Calculated properties

[PET-OMAD-S (machine-learned potential)] ScRh2Si2 (I4/mmm) (remark: without LO-TO splitting): highest Γ-point phonon frequency = 518 1/cm
[HSE06 hybrid DFT] SnGe11 (P31m), neutral Ge vacancy (site 5 of 5), 36-atom cell: calculated E_gap (HOMO-LUMO) = 0.000 eV
[r2SCAN meta-GGA] Au4PdCa5(110) surface (P4/mmm), film 10.0 angstroms in thickness: near-Fermi-level density of states (DOS, window half-width ≈ 0.2 eV) = 0.594 states/eV per atom
[WC] MgPb2S2Se (P3m1), (11-20) surface, 10.1 Å film: calculated energy gap = 0.87 eV